Simulation summary

According to HISS, amorphous indium gallium zinc oxide (In:Ga:Zn = 1:3:2 in atomic ratio) with interstitial hydrogen (site-averaged value) (remark: a learned potential made the glass; not checked against measurements; in r2SCAN it would probably ionise first at some sites) has a lowest barrier for a single H hop between metal atoms, charge state -1 of 0.83 eV.

At the HSE06 level, O vacancy in amorphous In–Ga–Zn–O with a cation ratio In:Ga:Zn of 10:1:1 (mean for 3 oxygen sites, each surrounded by 3 In) (remark: a learned potential made the glass; not checked against measurements) shows a smallest single-jump barrier for the vacancy to move, charge +2 of 0.54 eV.

According to HSE06, low-density amorphous InGaZnO₄ (5.53 g/cm³) with an O vacancy (O-site coordination 1 In + 1 Ga + 1 Zn, mean of 3 sites) (remark: a learned potential made the glass; not checked against measurements) has a smallest single-jump barrier for the vacancy to move, charge +2 of 0.53 eV.

According to DD-PBE0, an O vacancy holding one H in amorphous In-Ga-Zn oxide (In:Ga:Zn = 2:1:3) (mean over sites) (remark: a learned potential made the glass; not checked against measurements; in r2SCAN it would probably ionise first at some sites) has a lowest barrier for a single H hop between metal atoms, charge state +1 of 1.76 eV and a ΔE‡ of the lowest-barrier hop from H on metal to hydroxyl, defect charge +1 of 1.32 eV.

According to DD-PBE0, amorphous indium gallium zinc oxide (In:Ga:Zn = 2:1:1 in atomic ratio) with interstitial hydrogen (site-averaged value) (remark: a learned potential made the glass; not checked against measurements) has a lowest barrier for a single proton hop to another O in the +1 charge state of 0.73 eV.

According to HSE06, a H₂_i molecule in a-In-Ga-Zn-O at an In:Ga:Zn atomic ratio of 1:2:1 (mean of void-adjacent sites) (remark: a learned potential made the glass; not checked against measurements) has a minimum activation energy for one-step splitting of H₂ into one metal-bonded H and one OH group at charge 0 of 0.55 eV and a lowest Em (single H₂ hop, q = 0) of 0.95 eV.

According to DD-PBE0, amorphous indium gallium zinc oxide (In:Ga:Zn = 2:2:1 in atomic ratio) with interstitial hydrogen (site-averaged value) (remark: a learned potential made the glass; not checked against measurements; in r2SCAN it would probably ionise first at some sites) has a lowest barrier for a single H hop between metal atoms, charge state -1 of 0.67 eV.

According to HISS, amorphous indium gallium zinc oxide (In:Ga:Zn = 5:1:6 in atomic ratio) with interstitial hydrogen (site-averaged value) (remark: a learned potential made the glass; not checked against measurements; in r2SCAN it would probably ionise first at some sites) has a lowest barrier for a single H hop between metal atoms, charge state -1 of 0.87 eV.